unsupported (100) slab of rutile TiO₂ (space group P42/mnm) containing 6 cation layers, 3 adsorbed H₂O per face in a 2×2 cell (54 Å²) | one-shot HSE06 on r²SCAN+rVV10 orbitals and geometries (remark: not checked against measurements; these methods wrongly put other TiO2 phases below rutile) | energy with respect to bulk rutile (P42/mnm) and gas-phase H₂O at 0 K: -3.4 meV per cation